r2SCAN molecular dynamics gives the recoil ejection of HfF from the surface of amorphous HfO2 (6.7 OH per nm²) after substitution of F for OH at 6.7 per nm² (outward-normal kick to the whole HfF group incl. shared ligands, 4 Hf-O, 2 Hf-F and 1 F-Hf bonds to the surface, Hf 3.49 Å below the highest atom, 1.19 nm² cell, 0 K, one trajectory, 25.7 eV recoil, departing fragment = kicked atoms plus ligands that stayed on them, minus any that broke away) (remark: a learned potential made the glass) a greatest force pulling the departing fragment back of 8.61 eV/Å and a rise of the departing fragment at the greatest force of 0.95 Å.